Computed values

Formula, Symmetry, Case, Method, Average volume per atom [Å³/atom]
LiSc36In18N18, P-6m2, nonmagnetic calculation, DFT-r2SCAN, 17
CuGa15Si16O48, P31m, -, DFT-r2SCAN, 11